Formula & Symmetry & Case & Method & Remark & Result & experimental value \\
\hline
Ta$_7$Mo & C2/m & Ta-site Nb (NbTa) (next to 8 Ta), site fraction 1/28 & r2SCAN & - & density of states N(E) averaged over approximately E$_F$ ± 0.4 eV 1.168 states/eV per atom & - \\
Cu$_5$In & P-62m & - & HSE06 & - & density of states N(E) averaged over approximately E$_F$ ± 0.2 eV 0.226 states/eV per atom & - \\
HfZr$_6$C$_2$N$_5$ & Imm2 & N-site O (ON) (site 4 of 5), site fraction 1/10 & HSE06 & - & ΔE$_{sub}$ -1.54 eV & - \\
C15 NbCo$_2$ & - & Co-site vanadium, site fraction 1/16 & LDA & - & ΔE$_{sub}$ -0.26 eV & - \\
Sc$_6$InGa & P4/mmm & Ga-site Li (LiGa), site fraction 1/4 & LDA & - & density of states N(E) averaged over approximately E$_F$ ± 0.4 eV 1.435 states/eV per atom & - \\
rhombohedral perovskite LaCuO$_3$ & - & La-site Na (NaLa), site fraction 1/8 & r2SCAN & - & density of states N(E) averaged over approximately E$_F$ ± 0.4 eV 0.245 states/eV per atom & - \\
BaCdOS & - & (11-20) slab, thickness t ≈ 8 Å (ordered-cell indices), Sr substitution at the outermost Ba sites & HSE06 & - & CBM depth below vacuum 2.41 eV & - \\
CmCl$_3$ & P6$_3$/m & (10-10)-oriented surface, 12.7 Å thick & r2SCAN & - & specific surface energy 0.15 J/m^2 & - \\
FePd2O6 & - & Pt substituting for Pd in a sheet, 1 in 8 & PBEsol & doubtful & ΔE$_{sub}$ -0.31 eV & - \\
RuTlF$_6$ & R-3m & (11-20)-oriented surface, 11.5 Å thick & r2SCAN & - & maximum local spin moment 2.173 Bohr magnetons & - \\
HfIrPtNi & Pmmm & Pt-site Ga (GaPt), site fraction 1/8 & r2SCAN & - & density of states N(E) averaged over approximately E$_F$ ± 0.4 eV 0.428 states/eV per atom; DOS spin polarization near E$_F$ -27.58 %; net spin magnetic moment per cell 2.889 Bohr magnetons; maximum local spin moment 0.324 Bohr magnetons & - \\
infinite-layer SrCuO$_2$ & - & Cu-site Sn (SnCu), site fraction 1/8 & PBEsol & doubtful & ΔE$_{sub}$ -1.17 eV & - \\
MnCo$_4$Ge$_6$ & I-42m & (001)-oriented surface, 8.5 Å thick & PBEsol & - & total magnetic moment per atom 0.42 μB/atom & - \\
V-phase Sc$_2$AlSi$_2$ & - & (100)-oriented surface, 19.6 Å thick & LDA & - & WF 3.75 eV & - \\
Sc$_5$Pt$_4$Zn & P4/mmm & - & PET-OMat-S (machine-learned potential) & - & lowest optical-branch frequency at the BZ center (negative for an imaginary mode) 43.87 cm⁻¹ & - \\
SrPdAl3 & I4mm & - & PBEsol & - & atomic volume 20.5 Å³ per atom & - \\
ScAlN$_2$ & Pm & neutral Al-site vacancy (VAl) (site 1 of 4), pure-element reservoirs, 32-atom supercell & r2SCAN+rVV10 & doubtful: it includes the strain energy of another functional's geometry & formation energy E$_f$ 9.10 eV & - \\
Ag4Hg2Sn2SeS7 & P1 & - & SevenNet-0 (machine-learned potential) & - & B$_0$ 46 GPa & - \\
RuSeTe & P2$_1$3 & (001)-oriented surface, 12.3 Å thick & r2SCAN & - & E$_{vac}$ − E$_{VBM}$ 5.09 eV & - \\
Y3Si4 & Cmcm & neutral Si vacancy (next to 2 Si), 28-atom cell & r2SCAN & - & density of states N(E) averaged over approximately E$_F$ ± 0.4 eV 0.405 states/eV per atom & - \\
FeCoNi$_4$S$_8$ & I-4m2 & neutral S-site vacancy (VS) (next to 1 Fe and 3 Ni), pure-element reservoirs, 28-atom supercell & PBEsol & - & formation energy E$_f$ 2.61 eV & - \\
MoPd$_4$ & R-3m & (10-11)-oriented surface, 4.7 Å thick & HSE06 & doubtful: it includes the strain energy of another functional's geometry & specific surface energy 1.63 J/m^2 & - \\
In2S3 & I41/amd & Sb substituting for S (site 1 of 3), 1 in 24 & AM05 & doubtful & theoretical widest band gap in the vicinity of the Fermi level 0.216 eV & undoped In2S3 (β, I41/amd): band gap 2.0 eV (direct) \\
BaHfAsPO8 & Cm & - & HSE06 & - & heat of formation -2.72 eV per atom & - \\
Ir$_2$Si & Pnma & Si-site Au (AuSi), site fraction 1/8 & r2SCAN & - & a-axis lattice constant 5.282 Å; b-axis lattice constant 4.010 Å; cell length c 7.777 Å; average nearest-neighbor distance at the 7-coordinate dopant site 2.641 Å; relative change in mean atomic volume 2.045 % & - \\
Sc$_5$Sb$_4$Se & Immm & (001)-oriented surface, 10.1 Å thick & HSE06 & - & WF 3.93 eV & - \\
SrMg2SnSi & I4mm & - & HSE06 & - & theoretical electronic band gap 0.00 eV & - \\
Gd$_2$CuO$_4$ & Cmce & neutral Gd-on-Cu antisite (GdCu), pure-element reservoirs, 28-atom supercell & r2SCAN & - & formation energy E$_f$ -4.49 eV & - \\
La$_5$Ge$_2$Sb & Fmmm & neutral Sb-site vacancy (VSb), 32 atoms per supercell & r2SCAN & - & density of states N(E) averaged over approximately E$_F$ ± 0.4 eV 1.041 states/eV per atom & - \\
BaBi4O6Cl2 & I4/mmm & Br substituting for Cl, 1 in 4 & r2SCAN+D3(BJ) & - & density of states N(E) averaged over approximately E$_F$ ± 0.4 eV 0.123 states/eV per atom & - \\
Ba$_8$La & I4/mmm & (100)-oriented surface, 19.0 Å thick & r2SCAN & - & specific surface energy 0.40 J/m^2 & - \\
CsPbInBrCl$_5$ & P1 & - & PBEsol & - & average nearest-neighbor distance for bromine atoms 2.686 Å & - \\